Compound, Space group, Case, measured, Method, Remark, Result
BeCd3SeTe3, R3m, -, -, SevenNet-0 (machine-learned potential), -, Voigt–Reuss–Hill shear modulus 8.02 GPa; modulus of elasticity (Hill average) 22.56 GPa; single-crystal elastic constant C11 45.81 GPa; single-crystal elastic constant C12 36.78 GPa; single-crystal elastic constant C13 30.44 GPa; single-crystal elastic constant C33 79.13 GPa
B2 NiMn, Pm-3m, +1.5% uniaxial strain along [001], -, PET-OMat-S (machine-learned potential), -, "strain energy Es 0.386 meV atom⁻¹; uniaxial stress (+ tensile, − compressive) 0.605 GPa"
Na₂MoF₅, P4/mmm, -, -, HSE06 hybrid DFT, not the ground state, density 2.827 g/cm3; mean nearest-neighbour distance 2.234 Å; lattice parameter a 5.888 Å; unit-cell parameter c 4.015 Å; average Na-site bond length (10 nearest neighbors) 2.903 Å
LaNi2As2, I4/mmm, +0.75% biaxial strain in the (001) plane, -, r2SCAN-L, -, density of states within about 0.2 eV of the Fermi energy 0.500 states/eV per atom
CsKPdBr₄, I-4m2, -, -, AM05, -, shear sound speed (polycrystalline) 1.094 km s⁻¹; θD from elastic constants 105.7 K
CdMgS₂, Pmn2₁, uniaxially strained by +1.2% along [001], -, HSE06 hybrid DFT, -, calculated VBM–CBM gap 2.98 eV
Ga4NP2As, I-42m, +3.6% shear strain between [110] and [001], -, PET-OMAD-S+D3(BJ) (machine-learned potential), without LO-TO splitting, highest phonon wavenumber at q = 0 (without LO–TO splitting) 553 cm⁻¹
baddeleyite-type HfO₂, -, +2% (010) biaxial strain, -, r2SCAN meta-GGA, -, longest Hf–X distance (X = first-shell neighbor) 2.297 Å; ε⊥ (normal to the (010) plane) -1.719 %
ZrTaSi₂Te₂, Imma, -, -, r2SCAN+rVV10, -, mean atomic volume 21.8 Å³ per atom
InGa₃P₂Sb₂, P3m1, keeping the InAl₃P₂Sb₂ lattice, -, HSE06 hybrid DFT, -, calculated VBM–CBM gap 0.00 eV
α-Ga₂O₃, R-3c, -, smallest direct gap = 5.3 eV (α (corundum)), RS-DDH, -, calculated smallest direct gap 5.599 eV
SmNi₂P₂, Fmmm, -, -, HSE06 hybrid DFT, -, calculated VBM–CBM gap 0.00 eV
CsKBe2Br6, Cm, -, -, GLLB-SC, -, calculated smallest direct gap 8.243 eV
PbGe₅, Imm2, -, -, DFT-LDA, -, incompressibility 62 GPa
Al2Ir, Pmmm, -, -, r2SCAN meta-GGA, doubtful, mean nearest-neighbour distance 2.610 Å; lattice parameter a 2.911 Å; cell parameter along the b axis 3.542 Å; unit-cell parameter c 8.236 Å
Sc₃In₂N₅, Immm, -, -, PET-OMAD-S (machine-learned potential), -, incompressibility 189 GPa
BaPt₅, P6/mmm, -, -, HSE06 hybrid DFT, -, mean atomic volume 19.2 Å³ per atom
Heusler TiCo2Al, Fm-3m, -, -, vdW-DF-cx, -, calculated VBM–CBM gap 0.00 eV
In₆Sb₂SeS₃, Amm2, -, -, PET-OMAD-S (machine-learned potential), -, frequency of the highest optical mode at Γ in the computed cell 228.5 cm⁻¹
YCu₂Sn, Fm-3m, -, -, r2SCAN meta-GGA, -, mean atomic volume 17.9 Å³ per atom
Mg2CdHgSSe3, Amm2, -, -, MACE-MPA-0 (machine-learned potential), -, formation energy -0.84 eV/atom
Sc₂Se₂O₆ClF, Pm, -, -, DFT (PBEsol), -, calculated smallest direct gap 4.080 eV
GaBr2I, P63/mmc, -, -, DD-RSH-CAM+SOC, -, calculated smallest direct gap 2.596 eV
CaTl₂I₄, C2/m, -, -, MACE-MPA-0 (machine-learned potential), doubtful: it relaxed to a cell whose proportions differ from the given one's by over 8%; without LO-TO splitting, highest phonon wavenumber at q = 0 (without LO–TO splitting) 156 cm⁻¹
ZrAuGa, F-43m, uniaxially strained by +1.5% along [001], -, r2SCAN meta-GGA, -, "strain energy Es 1.417 meV atom⁻¹; uniaxial stress (+ tensile, − compressive) 1.490 GPa"
Pb₅Se₄Te, R3m, -, -, r2SCAN meta-GGA, -, density 7.293 g/cm3; mean nearest-neighbour distance 2.863 Å; lattice parameter a 5.284 Å; unit-cell parameter c 41.80 Å; average Pb-site bond length (4 nearest neighbors) 3.005 Å
ω-Ti, -, uniaxially strained by +1.5% along [0001], -, HSE06 hybrid DFT, -, lowest optical phonon frequency at Γ (imaginary shown as negative) 129.2 cm⁻¹
Ti2CN4, P-3m1, -, -, PET-MAD-S 1.6 (machine-learned potential), -, lowest optical phonon frequency at Γ (imaginary shown as negative) 163.2 cm⁻¹
chalcopyrite MgSnP₂, -, -, -, DFT (PBEsol), doubtful, static k value 12.0
delafossite CuFeO₂, -, -, -, HSE06 hybrid DFT, -, lowest optical phonon frequency at Γ (imaginary shown as negative) 127.6 cm⁻¹
coesite (SiO2), C2/c, +1% biaxial strain in the (010) plane, -, non-SCC DFTB (tight binding), -, strain energy Es 1.684 meV atom⁻¹; average of the two in-plane principal stresses (tension taken as positive) 2.453 GPa
Ba₂SrW₂O₉, R-3m, -, -, WC, doubtful: it includes the strain energy of another functional's geometry, formation energy -2.74 eV/atom